Calculated properties

CuSe₂O₆ (100) (space group Cc) by r2SCAN+U+rVV10 (remark: may be polar) -> surface energy γ 0.4 J m-2
BiCs₃O (201̄) (space group Cm) by r2SCAN+rVV10 (remark: may be polar) -> surface energy γ 0.2 J m-2
BeSiP₂ (320) (space group Pna2₁) by r2SCAN+rVV10 (remark: may be polar) -> surface energy γ 1.3 J m-2
OsMoWB (011) (space group Cmc2₁) by DFT (r2SCAN) -> surface energy γ 3.3 J m-2
Sn₅O₆ (401) (space group P2₁/c) by DFT (r2SCAN) -> surface energy γ 0.5 J m-2
ScTaMnCo3 (space group R3m), (11-23) surface by DFT (r2SCAN) -> surface energy γ 2.3 J m-2
Ge₂₃RuN₃₂ (100) (space group P4̄3m) by DFT (r2SCAN) -> surface energy γ 2.0 J m-2
LiY2AsO6 (space group P21/c), (010) surface by DFT (r2SCAN) -> surface energy γ 1.4 J m-2
Ti2Ni-type CoHf₂ (110), spin-paired calculation by DFT (r2SCAN) -> surface energy γ 2.0 J m-2
CoCrB (102) (space group Pnma) by DFT (r2SCAN) -> surface energy γ 2.9 J m-2
WNb₂Li₃O₆ (100) (space group P1̄) by DFT (r2SCAN) (remark: may be polar) -> surface energy γ 1.9 J m-2
SnSr₄Se₂S₃ (0001) (space group R3̄m) by DFT (r2SCAN) -> surface energy γ 0.2 J m-2
Cd2Nb2O7 (space group I41md), (100) surface by DFT (r2SCAN) -> surface energy γ 1.1 J m-2
Cu₁₆TlB₁₅S₃₂ (101) (space group P4̄) by DFT (r2SCAN) (remark: may be polar) -> surface energy γ 0.3 J m-2
Th₂Ca₂Ge₃ (100) (space group I2₁3) by DFT (r2SCAN) -> surface energy γ 1.1 J m-2
ReNb₃AgY₁₁O₂₈ (111̄) (space group P1) by DFT (r2SCAN) -> surface energy γ 1.1 J m-2
Na3SeS2 (space group P321), (11-22) surface by r2SCAN+rVV10 -> surface energy γ 0.4 J m-2
Si3O6S (space group P21), (10-1) surface by DFT (r2SCAN) (remark: may be polar) -> surface energy γ 1.5 J m-2
MoCd₈Hg₃Te₈Se₄ (101̄) (space group Cm) by r2SCAN+rVV10 -> surface energy γ 0.3 J m-2
GaInI₄ (121) (space group Pnna) by r2SCAN+rVV10 -> surface energy γ 0.2 J m-2
Hf₁₆PtMg₁₅N₃₂ (001) (space group P4̄m2) by DFT (r2SCAN) -> surface energy γ 1.2 J m-2
ZrHf₂YN₄ (101̄1) (space group P6₃/mmc) by DFT (r2SCAN) -> surface energy γ 2.1 J m-2
MgMnGa2 (space group P4/mmm), (001) surface by DFT (r2SCAN) -> surface energy γ 1.0 J m-2
zirconium diarsenide (100) (space group Pnnm) by DFT (r2SCAN) -> surface energy γ 1.0 J m-2